DFT results

- amorphous-phase InGaZnO$_{4}$, In atom (neighbours O at 2.08, 2.10, 2.13, 2.23 and 2.27 Å; nearest metal Ga at 3.04 Å; 2.17 Å from the defect) at an O vacancy (charge +1; the missing O was bonded to 3 In and 1 Zn; nearest metals Zn at 1.8 Å, In at 2.2 Å, In at 2.4 Å, In at 2.5 Å and Zn at 3.0 Å): r2SCAN (remark: not checked against measurements; a learned potential made the glass; this method's Ga and In couplings were 30 to 70% too small in two measured radicals; the isotropic part lacks core polarization; this form is never the stable one in HSE06) ¹¹⁵In isotropic hyperfine coupling constant 647 MHz, ¹¹⁵In hyperfine interaction along the principal axis of weakest coupling 603 MHz, ¹¹⁵In hyperfine coupling tensor principal component (intermediate in magnitude) 610 MHz, principal ¹¹⁵In hyperfine coupling constant of greatest magnitude 729 MHz